Simulation summary

1. the gas-phase ion-pair formation e⁻ + SnCl2(NH2)2 → SnCl(NH2)2⁺ + Cl⁻ + e⁻: r2SCAN-D4//ωB97X-D3(BJ) (remark: not checked against measurements) thermochemical reaction threshold ΔE(0 K) 7.54 eV
2. dissociative electron capture by gaseous WI2 to give WI⁻ and atomic iodine: ωB97M-V//ωB97X-D3(BJ) (remark: not checked against measurements; includes a large, rough spin-orbit shift; a ground state's spin is unsure) thermochemical reaction threshold ΔE(0 K) 1.31 eV
3. gas-phase EI fragmentation TiF3(OH) + e⁻ → [TiF2(OH)]⁺ + F + 2e⁻: PBE0-D3(BJ)//ωB97X-D3(BJ) (remark: not checked against measurements) thermochemical reaction threshold ΔE(0 K) 14.22 eV
4. gas-phase ion-pair process e⁻ + NbO(NH2) → NbO⁺ + NH2⁻ + e⁻: ωB97M-V//ωB97X-D3(BJ) (remark: not checked against measurements) thermochemical reaction threshold ΔE(0 K) 9.97 eV
5. gas-phase dissociative electron attachment e⁻ + RuCp(allyl)(CO) → RuCp(allyl)⁻ + CO: PBE0-D3(BJ)//ωB97X-D3(BJ) (remark: not checked against measurements) thermochemical reaction threshold ΔE(0 K) 1.59 eV
6. dissociative electron capture by gaseous AlHI2 to give AlHI⁻ and atomic iodine: PBE0-D3(BJ)//ωB97X-D3(BJ) (remark: not checked against measurements) thermochemical reaction threshold ΔE(0 K) 1.65 eV
7. process HfCl3(NC4H8)(g) + e⁻ → HfCl2(NC4H8)(g) + Cl⁺(g) + 2e⁻, ligand: pyrrolidino: ωB97M-V//ωB97X-D3(BJ) (remark: not checked against measurements) thermochemical reaction threshold ΔE(0 K) 18.32 eV
8. polar dissociation of an isolated TiCl(NH2)2 molecule to Ti(NH2)2⁺ and Cl⁻ by electron impact: r2SCAN-D4//ωB97X-D3(BJ) (remark: not checked against measurements) thermochemical reaction threshold ΔE(0 K) 7.91 eV
9. the gas-phase dissociative ionization e⁻ + InFCl2 → InFCl + Cl⁺ + 2 e⁻: ωB97M-V//ωB97X-D3(BJ) (remark: not checked against measurements) thermochemical reaction threshold ΔE(0 K) 16.64 eV
10. gas-phase dissociative electron attachment e⁻ + SiMe3(OMe) → SiMe3 + OCH3⁻: CCSD(T)//ωB97X-D3(BJ) (remark: not checked against measurements) thermochemical reaction threshold ΔE(0 K) 3.57 eV
11. dissociative electron capture by gaseous CHFBrI to give CHFBr⁻ and atomic iodine: PBE0-D3(BJ)//ωB97X-D3(BJ) (remark: not checked against measurements) thermochemical reaction threshold ΔE(0 K) 0.87 eV
12. gas-phase dissociative electron attachment e⁻ + GaMe2(NSi2H6) → GaMe(NSi2H6)⁻ + CH3: B2GP-PLYP-D3(BJ)//ωB97X-D3(BJ) (remark: not checked against measurements) thermochemical reaction threshold ΔE(0 K) 1.46 eV
13. gas-phase dissociative electron attachment e⁻ + EtCOMe → CH3CH2CO + CH3⁻, parent molecule: 2-butanone: PBE0-D3(BJ)//ωB97X-D3(BJ) (remark: not checked against measurements) thermochemical reaction threshold ΔE(0 K) 3.60 eV
14. gas-phase EI fragmentation RuF2(CO)4 + e⁻ → [RuF(CO)4]⁺ + F + 2e⁻: ωB97M-V//ωB97X-D3(BJ) (remark: not checked against measurements) thermochemical reaction threshold ΔE(0 K) 11.45 eV
15. gas-phase ion-pair formation e⁻ + SnCl(NMe2) → Sn(NMe2)⁺ + Cl⁻ + e⁻: r2SCAN-D4//ωB97X-D3(BJ) (remark: not checked against measurements) thermochemical reaction threshold ΔE(0 K) 6.99 eV
16. electron-impact production of Cl⁺ from gaseous CoCl with neutral Co and 2 free electrons in the final state: ωB97M-V//ωB97X-D3(BJ) (remark: not checked against measurements; the double hybrid and the other functionals disagree) thermochemical reaction threshold ΔE(0 K) 17.15 eV